DFT results

DFT-HSE06 run on Rb2CrSnCl6 (C2/m) finished: calculated direct gap Eg^dir = 2.39 eV, calculated energy gap including spin-orbit interaction = 2.29 eV
DFT-r2SCAN run on lanthanum(III) tungstate (C2/c) finished: bulk-to-shear modulus ratio = 2.07, longitudinal sound velocity vL = 3.96 km/s, transverse speed of sound = 2.14 km/s, mean sound speed = 2.39 km/s, Debye temperature θD = 287 K, minimum phonon thermal conductivity = 0.75 W/m-K
DFT-r2SCAN run on Ca2 In1 O6 Ru1 (C2/m) finished: elastic stiffness C44 = 75.5 GPa, elastic stiffness C55 = 78.6 GPa, elastic stiffness C66 = 36.7 GPa, elastic stiffness C15 = -1.7 GPa, elastic stiffness C25 = -16.1 GPa, elastic stiffness C35 = -20.7 GPa
DFT-r2SCAN run on cesium cyanate (Ima2) finished: ⟨q_Bader⟩(Cs) = 0.90 e, ⟨q_Bader⟩(C) = 1.92 e, ⟨q_Bader⟩(O) = -1.32 e, ⟨q_Bader⟩(N) = -1.50 e
DFT-r2SCAN run on Ge3 Ni5 Y1 (Pnma) finished: plasma frequency ωp = 2.68 eV, RMS Fermi velocity = 2.95 ×10⁵ m/s, ρλ = 21.5 ×10⁻¹⁶ Ω m², minimum plasma energy ħω_p = 1.90 eV, largest principal plasma frequency = 3.62 eV, ρ0λ along the best axis = 12.3 ×10⁻¹⁶ Ω m²
DFT-r2SCAN run on Pd3Cu2Al (Cmmm) finished: L* = 81, colour parameter a* = 1, color parameter b* = 7, chroma C* = 7
r²SCAN+rVV10 run on Br3 La2 O1 (C2/m) finished: 5d-projected electron count per La site in the occupied bands = 1.5, occupied La 5d band centre relative to the VBM = -4.11 eV, 4f-projected electron count per La site in the occupied bands = 0.2, occupied La 4f band centre relative to the VBM = -3.50 eV, 2p-projected electron count per O site in the occupied bands = 4.7, occupied O 2p band centre relative to the VBM = -4.93 eV
DFT-r2SCAN run on Ag1 Pd4 Sb3 Sr2 (P4̄m2) finished: average QTAIM atomic volume of Sr = 19.4 Å³, average QTAIM atomic volume of Pd = 22.5 Å³, average QTAIM atomic volume of Ag = 20.8 Å³, average QTAIM atomic volume of Sb = 26.2 Å³
DFT-r2SCAN run on BaCu2GaAl2 (Cmcm) finished: average QTAIM atomic volume of Ba = 26.2 Å³, average QTAIM atomic volume of Cu = 19.3 Å³, average QTAIM atomic volume of Ga = 20.8 Å³, average QTAIM atomic volume of Al = 14.1 Å³
r²SCAN+rVV10 run on Cs1 Mg1 Sb1 (P4/nmm) finished: in-plane (ab) hole effective mass = 0.44 m_e, hole effective mass along c = 3.2 m_e
DFT-HSE06 run on Ag1 Ni1 O12 P4 (C2/c) finished: calculated direct gap Eg^dir = 2.37 eV
DFT-r2SCAN run on C4 Ta2 Ti1 V1 (P2/m) finished: Fermi-level density of states g(EF) in the presence of SOC = 0.31 per eV per atom, cohesive energy including spin-orbit coupling = 7.58 eV atom⁻¹